| formula | space group | system | functional | remark | result |
|---|---|---|---|---|---|
| GeS | - | two-dimensional (2D) nanosheet, in-plane strain: +1.5%, biaxial | DFT-PBE | - | E_strained − E_unstrained 1.939 meV per atom; average in-plane stress (tensile positive) 0.646 N/m |
| AlB3N4 | Pm, #6 | [100]–[010] shear strain: +1.8% | GFN1-xTB (tight binding) | - | E_strained − E_unstrained 1.431 meV per atom; shear stress 3.157 GPa |
| Zr2CrB2 | P4/mbm, #127 | under biaxial strain of +2% in the (001) plane | PET-OMat-S (machine-learned potential) | not the ground state | E_strained − E_unstrained 10.47 meV per atom; mean in-plane stress (negative in compression) 6.152 GPa |
| InGa2As2Sb | P3m1 | +1.2% uniaxial strain along [1-100] | MACE-MPA-0 (machine-learned potential) | - | E_strained − E_unstrained 0.633 meV per atom; axial stress under uniaxial loading (tensile positive) 0.613 GPa |
| TiPBr | - | two-dimensional (2D) nanosheet, +1.5% in-plane uniaxial strain perpendicular to the shortest lattice vector | DFT-PBEsol | - | E_strained − E_unstrained 2.775 meV per atom; uniaxial stress as force per unit width (positive for tension) 2.076 N/m |
| MoSeTe | R3m, #160 | under biaxial strain of -1% in the (0001) plane | DFT (LDA) | - | E_strained − E_unstrained 2.747 meV per atom; mean in-plane stress (negative in compression) -1.957 GPa |
| BaSrAu10 | P6/mmm | +1.6% uniaxial strain along [0001] | WC | doubtful: it includes the strain energy of another functional's geometry | E_strained − E_unstrained 1.789 meV per atom |
| MgSnN2 | P3m1, #156 | (0001)-plane biaxial strain: -3%, cell clamped out of plane | WC | - | E_strained − E_unstrained 25.28 meV per atom; mean in-plane stress (negative in compression) -10.05 GPa |
| TiCo2Al | P4/mmm, #123 | uniaxially strained by -4.5% along [001] | SevenNet-0 (machine-learned potential) | - | E_strained − E_unstrained 5.641 meV per atom; axial stress under uniaxial loading (tensile positive) -3.280 GPa |
| SnSi3 | P-3m1, #164 | (10-10)-plane biaxial strain: -1.5%, cell clamped out of plane | PET-OMat-S (machine-learned potential) | - | E_strained − E_unstrained 6.062 meV per atom; mean in-plane stress (negative in compression) -2.747 GPa |
| Pb2TeS | R-3m, #166 | uniaxially strained by +2% along [11-20] | MACE-MPA-0 (machine-learned potential) | - | E_strained − E_unstrained 1.697 meV per atom; axial stress under uniaxial loading (tensile positive) 0.877 GPa |
| Ge2SiN4 | P2_1/m, #11 | under biaxial strain of -1.5% in the (001) plane | SevenNet-l3i5 (machine-learned potential) | - | E_strained − E_unstrained 5.830 meV per atom; mean in-plane stress (negative in compression) -5.226 GPa |
| Ge2Si | Pmn2_1, #31 | uniaxially strained by -1.5% along [001] | Tersoff (force field) | - | E_strained − E_unstrained 1.700 meV per atom; axial stress under uniaxial loading (tensile positive) -1.658 GPa |
| GeSi3O8 | C2/m, #12 | (001)-plane biaxial strain: -2.4%, cell clamped out of plane | SevenNet-0 (machine-learned potential) | - | E_strained − E_unstrained 21.38 meV per atom; mean in-plane stress (negative in compression) -17.19 GPa |
| AgCu2Al3 | Fmm2, #42 | under biaxial strain of +1.6% in the (001) plane | EAM (force field) | - | E_strained − E_unstrained 2.140 meV per atom; mean in-plane stress (negative in compression) 1.306 GPa |
| CV2 | P-3m1, #164 | under biaxial strain of +2.25% in the (0001) plane | MACE-MPA-0 (machine-learned potential) | - | E_strained − E_unstrained 12.58 meV per atom; mean in-plane stress (negative in compression) 8.020 GPa |
| KZn2BO3Cl2 | R32 | +1.6% biaxial strain in the (0001) plane | DFT-PBEsol | - | E_strained − E_unstrained 3.194 meV per atom |
| ZrSiO4 | I41/amd | +1.5% biaxial strain in the (001) plane | rigid-ion Morse (force field) | - | E_strained − E_unstrained 8.162 meV per atom; mean in-plane stress (negative in compression) 7.745 GPa |
| CoPd | R-3m, #166 | (10-10)-plane biaxial strain: +1.5%, cell clamped out of plane | MACE-MPA-0 (machine-learned potential) | - | E_strained − E_unstrained 7.559 meV per atom; mean in-plane stress (negative in compression) 5.746 GPa |
| Al2TaNbO8 | Cm, #8 | under biaxial strain of -1.5% in the (001) plane | MACE-MPA-0+D3(BJ) (machine-learned potential) | - | E_strained − E_unstrained 5.891 meV per atom; mean in-plane stress (negative in compression) -5.338 GPa |
| InGa3O6 | Cm | +1.5% biaxial strain in the (010) plane | GFN1-xTB (tight binding) | - | E_strained − E_unstrained 3.666 meV per atom; mean in-plane stress (negative in compression) 3.238 GPa |
| Ba2ZrTiO6 | P4mm, #99 | under biaxial strain of -3.6% in the (001) plane | rigid-ion Morse (force field) | doubtful | E_strained − E_unstrained 42.59 meV per atom; mean in-plane stress (negative in compression) -14.78 GPa |
| GeSSe | - | sheet, +0.8% biaxial strain in its plane | PET-OMat-S (machine-learned potential) | - | E_strained − E_unstrained 1.274 meV per atom; average in-plane stress (tensile positive) 0.701 N/m |
| GeSiO4 | Cmmm, #65 | under biaxial strain of +0.75% in the (001) plane | DFT-PBE | - | E_strained − E_unstrained 1.099 meV per atom; mean in-plane stress (negative in compression) 2.856 GPa |